DFT results

diffusion of the interstitial H along the Σ13 (510)[001] symmetric tilt grain boundary in diamond-cubic Si, charge state 0 by DFT (r2SCAN) (remark: not checked against measurements) → energy of segregation of the defect from the Si bulk (negative when exothermic) -0.74 eV